Crystal	Symmetry	System	Theory	Remark	Result
substrate-free film of 6 cation layers cut parallel to (0001) from a wurtzite-type ZnO crystal (P63mc)	-	2×2 slab, F⁻ on the positive side and H⁺ on the negative side, each at a coverage of 2 per 36 Å²	r²SCAN+rVV10	not checked against measurements; sensitive to the arrangement of H; the k-mesh can miss a band edge	electron affinity from the bulk CBM at the positive polar surface 5.74 eV; electron affinity E_vac − EC (bulk EC, surface with negative bound polarization charge) 3.65 eV
C–F bond scission of adsorbed CF to C* and F* on Ru(0001)	-	-	harmonic transition-state theory on optB88-vdW//rev-vdW-DF2	the same calculation in rev-vdW-DF2 missed its lab check on barriers	log10(k1/s⁻¹), forward step, T = 200 °C 3.1; log10(k1/s⁻¹), forward step, T = 300 °C 4.8; log10(k1/s⁻¹), forward step, T = 400 °C 6.0; log10(k_rev/s⁻¹) at 300 °C, per site at unit coverages 1.2
gaseous MoSCl2	-	name: dichlorosulfidomolybdenum	ωB97M-V//ωB97X-D3(BJ)	-	energy change of the cation on relaxation from the neutral geometry -0.27 eV; ΔE for anion relaxation from the neutral equilibrium structure -0.29 eV
CoAl	Pm-3m, #221	O bound to the Co vacancy, oxygen with 1 Co and 4 Al in its coordination shell	RPBE on rescaled r²SCAN geometries	not checked against measurements; run without spin, though r2SCAN would give the crystal moments	vacancy trapping energy of interstitial oxygen neglecting zero-point energy (positive when trapping is favorable) 1.86 eV; vacancy trap binding energy for the oxygen interstitial (attraction positive, r2SCAN ZPVE included) 1.86 eV
LaCl3(10-10)	-	reaction La* + 3 Cl* + 3 CH4(g) → La vacancy + La(CH3)3(g) + 3 HCl(g) at a top La atom (originally bonded to 8 Cl), 1.96 nm² cell	rev-vdW-DF2//r²SCAN+rVV10	r2SCAN+rVV10 missed its lab check on which materials etch	overall reaction energy per atom removed 12.61 eV
w-AlN	-	Zn interstitial (Zn(i)), lowest-energy state along the hop path	r2SCAN	a rival form or path lies close; not checked against measurements	relaxation volume in charge state 0 17.7 Å3
half-Heusler ZrNiBi	-	DFT-r2SCAN optimised crystal structure	r²SCAN with spin–orbit coupling	-	G/A (ballistic) across (001) 0.487 ×10¹⁵ S/m²; G/A (ballistic) across (110) 0.540 ×10¹⁵ S/m²; G/A (ballistic) across (111) 0.566 ×10¹⁵ S/m²
the gas-phase dissociation V(OMe)4⁻ → V(OMe)3⁻ + OCH3	-	-	ωB97M-V//ωB97X-D3(BJ)	not checked against measurements	0 K dissociation energy 3.97 eV